Computed values

Sc10Ga3As3 (#189)
functional: DFT-LDA
remark: doubtful: the average over energy may be far from the value at the Fermi level itself, and can even change the other way
DOS within ~0.4 eV of EF: 0.786 states/eV per atom

MgCuIn4 (#140), Cu-site Ag (Ag_Cu), on 1 of 4 sublattice sites
functional: SCAN+rVV10
remark: doubtful
DOS within ~0.4 eV of EF: 0.282 states/eV per atom

V3C (#63), vanadium-site Cr (Cr_V) (15-fold site), on 1 of 18 sublattice sites
functional: r2SCAN+SOC
DOS within ~0.4 eV of EF: 0.514 states/eV per atom

Co2AlSi2 (#164), Al-site Ru (Ru_Al), on 1 of 6 sublattice sites
functional: HSE
DOS within ~0.4 eV of EF: 0.231 states/eV per atom
near-EF spin polarization: -8.98 %
cell spin magnetic moment: 3.628 μ_B
largest local spin magnetic moment μ_spin: 1.548 μ_B

TaNbMoWSe8 (Pm)
functional: r2SCAN+D3(BJ)
remark: doubtful: the cells may differ in a second way, such as a distortion that only some of them made, so their differences needn't come from the stated change
DOS within ~0.4 eV of EF: 0.355 states/eV per atom
energy relative to the composition-weighted average of Nb2MoWSe8 and Ta2MoWSe8 in their Pm forms: -1.483 meV/atom

AuCu6Sn5 (#187), neutral Au on the Sn site (Au_Sn) (site 3 of 3), 36-atom simulation cell
functional: GGA-PBEsol
DOS within ~0.4 eV of EF: 0.366 states/eV per atom

SrLaPt2P2 (#164), neutral Sr on the La site (Sr_La), 24-atom simulation cell
functional: GGA-PBEsol
DOS within ~0.4 eV of EF: 0.425 states/eV per atom

YIrGe (#62)
functional: HSE
DOS within ~0.4 eV of EF: 0.252 states/eV per atom

SrIrBN (#129), N-site P (P_N), on 1 of 8 sublattice sites
functional: HSE
DOS within ~0.4 eV of EF: 0.365 states/eV per atom

ordered SnS0.75Se0.25Te (#156), Sn-site Bi (Bi_Sn) (site 1 of 4), on 1 of 12 sublattice sites
functional: optB86b-vdW
DOS within ~0.4 eV of EF: 0.368 states/eV per atom

D03 Mn3Si
functional: GGA-PBEsol
remark: doubtful
DOS within ~0.4 eV of EF: 0.957 states/eV per atom
near-EF spin polarization: 64.64 %
largest local spin magnetic moment μ_spin: 2.195 μ_B
lab value: ordered moment = 1.72 μB (D0_3, for Mn, 4.2 K, C site)

RhCu4 (#87), neutral missing Rh atom (v_Rh), 30-atom simulation cell
functional: BEEF-vdW
DOS within ~0.4 eV of EF: 0.516 states/eV per atom

YRhAu2 (#123), neutral Rh on the Au site (Rh_Au), 32-atom simulation cell
functional: HSE
remark: doubtful
DOS within ~0.4 eV of EF: 0.178 states/eV per atom

PdNi3GeSi3 (#146), Pd-site Pt (Pt_Pd), on 1 of 4 sublattice sites
functional: GGA-PBEsol
DOS within ~0.4 eV of EF: 0.402 states/eV per atom

NiIn6 (#123)
functional: HISS
DOS within ~0.4 eV of EF: 0.383 states/eV per atom

TaW2MoP4 (#187), P-site S (S_P) (next to 3 Ta and 3 W), on 1 of 16 sublattice sites
functional: HSE
DOS within ~0.4 eV of EF: 0.328 states/eV per atom

BaGaGe (#194), Ba-site Sr (Sr_Ba) (site 2 of 2), on 1 of 12 sublattice sites
functional: GGA-PBEsol
DOS within ~0.4 eV of EF: 0.455 states/eV per atom

LaBiRu2O6 (#146), Bi-site Ge (Ge_Bi), on 1 of 4 sublattice sites
functional: r2SCAN+rVV10
remark: doubtful: the average over energy may be far from the value at the Fermi level itself, and can even change the other way
DOS within ~0.4 eV of EF: 0.714 states/eV per atom

Nb2B (Pnnm)
functional: r²SCAN
DOS within ~0.4 eV of EF: 0.704 states/eV per atom

FeMoO4 (#216), O-site S (S_O), on 1 of 16 sublattice sites
functional: GGA-PBEsol
DOS within ~0.4 eV of EF: 0.394 states/eV per atom
near-EF spin polarization: -100 %
cell spin magnetic moment: 16 μ_B
largest local spin magnetic moment μ_spin: 3.276 μ_B

ordered Cu5Hg2Al0.5Ga0.5 (#65)
functional: mBEEF
DOS within ~0.4 eV of EF: 0.234 states/eV per atom

Y4Zn3In (R-3m), neutral Zn vacancy (8-fold site), 32-atom cell
functional: SOGGA
DOS within ~0.4 eV of EF: 0.880 states/eV per atom

ordered InP0.6As0.4 (#12), P-site Sn (Sn_P) (site 2 of 2), on 1 of 9 sublattice sites
functional: GGA-PBEsol
DOS within ~0.4 eV of EF: 0.463 states/eV per atom

TiNb4TaC6 (#1), neutral missing C atom (v_C) (next to 5 Nb and 1 Ti), 36-atom simulation cell
functional: r²SCAN
DOS within ~0.4 eV of EF: 0.322 states/eV per atom

CrNiP (#189), neutral Ni on the Cr site (Ni_Cr), 27-atom simulation cell
functional: HSE
DOS within ~0.4 eV of EF: 0.229 states/eV per atom
near-EF spin polarization: -11.14 %
cell spin magnetic moment: 23.66 μ_B
largest local spin magnetic moment μ_spin: 3.113 μ_B

BaPd2Cu3 (#191), neutral missing Cu atom (v_Cu), 36-atom simulation cell
functional: GGA-PBEsol
DOS within ~0.4 eV of EF: 0.324 states/eV per atom

Cu3Au-type Ni3Sn
functional: SCAN+rVV10
DOS within ~0.4 eV of EF: 0.753 states/eV per atom

Zr6SnBi2 (P31m), neutral Zr vacancy (4-fold site), 27-atom cell
functional: r2SCAN+SOC
DOS within ~0.4 eV of EF: 0.624 states/eV per atom

Fe3ZnC (#221), Zn-site Au (Au_Zn), on 1 of 8 sublattice sites
functional: GGA-PBEsol
DOS within ~0.4 eV of EF: 0.845 states/eV per atom
near-EF spin polarization: -47.86 %
largest local spin magnetic moment μ_spin: 1.478 μ_B

Ba2CaMg3 (P4/mmm), neutral B interstitial, 24-atom cell
functional: HSE
DOS within ~0.4 eV of EF: 0.747 states/eV per atom

K4Au7Ge2 (#166), Ge-site Ga (Ga_Ge), on 1 of 4 sublattice sites
functional: r2SCAN+SOC
DOS within ~0.4 eV of EF: 0.231 states/eV per atom

TiPt4S10 (#164), neutral missing Pt atom (v_Pt) (site 2 of 2), 45-atom simulation cell
functional: rVV10
DOS within ~0.4 eV of EF: 0.373 states/eV per atom